Calculated properties

1. Si0.9375Ge0.0625–Si0.65625Ge0.28125Sn0.0625 heterointerface, coherently strained to (001)-oriented Si0.75Ge0.25: HSE06 + SOC electron barrier from the first layer into the second 0.187 eV, hole barrier from the first layer into the second -0.352 eV, calculated first layer's gap 0.978 eV, calculated second layer's gap 0.813 eV
2. In0.25Ga0.75N/GaN on GaN(10−10): HSE06 + SOC electron barrier from the first layer into the second 0.589 eV, calculated first layer's gap 2.43 eV, calculated second layer's gap 3.22 eV
3. Si0.40625Ge0.53125Sn0.0625/Si0.8125Ge0.1875 on Si0.75Ge0.25(001): HSE06 + SOC electron barrier from the first layer into the second -0.179 eV, hole barrier from the first layer into the second 0.554 eV, calculated first layer's gap 0.632 eV, calculated second layer's gap 1.01 eV
4. Hg0.3125Zn0.6875Te–MgS0.5625Se0.4375 heterointerface, coherently strained to (001)-oriented Zn0.25Cd0.75Se: HSE06 + SOC electron barrier from the first layer into the second 0.555 eV, hole barrier from the first layer into the second 2.04 eV, calculated first layer's gap 1.11 eV, calculated second layer's gap 3.70 eV